At the Boltzmann equation in PET-MAD, on a structure that the potential relaxed and DFT didn't level, LiCu₂VS₄ (space group P-42m) (temperature: 300) shows an average lattice thermal conductivity at 300 K from the Boltzmann transport equation with a machine-learned potential of 7.62 W m-1 K-1, a MLIP-BTE lattice thermal conductivity κ_L in the best-conducting direction at 300 K of 9.81 W m-1 K-1, a lowest principal lattice thermal conductivity (LTC) at 300 K from a phonon BTE calculation with a machine learning potential (MLP) of 3.23 W m-1 K-1, a lattice thermal conductivity anisotropy ratio κ_max/κ_min at 300 K (BTE, machine-learned potential) of 3.03, an isotopically pure mean κ_L at 300 K (MLIP, BTE) of 7.68 W m-1 K-1 and an average fractional linewidth Γ/ω at T = 300 K from the phonon BTE with an ML potential of 2.0 %.